Computed values

NiAs-type MgSe [P63/mmc] | r2SCAN | mean electron mass: 0.37 electron masses
Mg2NiH4 [I41/a], carriers: electrons | HSE06 with spin-orbit coupling where it matters | mean electron mass: 0.61 electron masses
SrLuScO4 [Cmc21] | r2SCAN | mean electron mass: 0.75 electron masses
RbCaI3 [Pnma] | r²SCAN, without spin-orbit coupling | mean electron mass: 1.34 electron masses
Cd9Te8Cl2 [C2] | r²SCAN+rVV10 | mean electron mass: 0.16 electron masses
Zn4P2Se [P42/nmc] | r2SCAN | mean electron mass: 0.30 electron masses
CsCuTe [P63/mmc] | r²SCAN+rVV10 | mean electron mass: 0.45 electron masses
LiSrSb [Pnma] | r²SCAN+rVV10 | mean electron mass: 0.43 electron masses
AgSbSe2 [Fd-3m] | r2SCAN | mean electron mass: 0.19 electron masses
RhOCl [Pmmn] | r²SCAN+rVV10 | mean electron mass: 0.80 electron masses
Rb2Sb4O7 [P-1] | r2SCAN | mean electron mass: 0.93 electron masses
CuInP2Se6 [R3] | r2SCAN | mean electron mass: 0.23 electron masses
Sc3AsSe2Br2 [Immm] | r2SCAN | mean electron mass: 0.68 electron masses
MoS2 [P63/mmc] | r2SCAN | mean electron mass: 0.56 electron masses [experimental value: MoS2 (P63/mmc): electron mass = 0.85 m_e (approximate, electron-doped surface layer, density of order 1e13 cm-2, ARPES)]
YCuS2 [P3m1] | r2SCAN | mean electron mass: 0.83 electron masses
RhI2Cl [C2/m] | r²SCAN+rVV10 | mean electron mass: 1.17 electron masses
ThZrSe6 [Pm] | r²SCAN, without spin-orbit coupling | mean electron mass: 0.35 electron masses
CaSbS2I [C2/m] | r2SCAN | mean electron mass: 0.48 electron masses
Ag2MgGeTe4 [I-4] | r²SCAN+rVV10 | mean electron mass: 0.30 electron masses
Pb5Bi2S8 [P-3m1] | r²SCAN+rVV10 | mean electron mass: 0.33 electron masses
Pb2InTaO6 [R3] | r2SCAN | mean electron mass: 0.40 electron masses
RbAg3Te2 [C2/m] | r²SCAN+rVV10 | mean electron mass: 0.18 electron masses
AgHgSI [Pna21] | r²SCAN+rVV10 | mean electron mass: 0.31 electron masses
Bi2WO6 [Pca21] | r2SCAN | mean electron mass: 1.73 electron masses